At the rev-vdW-DF2 level, matlockite-type bismuth oxyiodide shows a lattice parameter a of 4.015 Å and a lattice constant c of 9.203 Å. In the lab, BiOI (P4/nmm) shows a = 4.018, c = 9.168 Å (tetragonal).
At the SevenNet-l3i5 (machine-learned potential) level, Hf4CN (space group No. 65) shows a formation energy of -0.94 eV atom⁻¹.
At the r²SCAN level, TaNb2V3N6 (space group No. 157) (remark: doubtful: it includes the strain energy of another functional's geometry) shows a ΔH_mix relative to NbVN2 (P3m1) and TaVN2 (P3m1) of -0.481 meV per atom.
At the PBE+D3(BJ) level, W3MoS5Se3 (space group No. 156) shows a lattice parameter a of 3.200 Å and a lattice constant c of 24.74 Å.
According to GGA-PBE, PtPdNi2 (space group Pmmm) has a N(E) within ~0.4 eV of EF of 1.473 states/eV per atom, a spin polarization near EF of -51.45 % and a max. atomic spin moment ms of 0.798 μB.
According to GGA-PBEsol, the (10-10) surface of MoN (space group P63/mmc) (12.3 Å film) has a workfunction of 4.87 eV. As measured, MoN (phase not stated) has a work function of 5.33 eV (capacitor top electrode material).
At the GGA-PBE level, HfZr (space group No. 166) shows a calculated E_gap of 0.00 eV.
According to revPBE, CoPtGeSi (space group P21) has a N(E) within ~0.2 eV of EF of 0.377 states/eV per atom.
According to HSE06@PBE, a nanosheet of MoSSe (space group No. 6) (1-layer) (remark: doubtful) has an ionization potential of 6.13 eV.
According to GGA-PBE, the (100) gallium bismuthide surface (space group No. 129) (4.7 Å thick film) has a nearest-neighbor distance averaged over all atoms of 3.035 Å, a separation of the film's two opposite outermost atomic planes of 2.234 Å and a shortest interatomic distance d_min of 3.035 Å.
According to GGA-PBE, the (11-20) hexagonal cadmium telluride surface (11.6 Å thick film) has an ionization potential of 5.37 eV. In the lab, CdTe (F-43m) shows an ionisation energy of 5.8 eV.
At the MACE-MPA-0 (machine-learned potential) level, Fe3NiAs2 (space group No. 31) shows a cell volume per atom of 12.7 Å3/atom.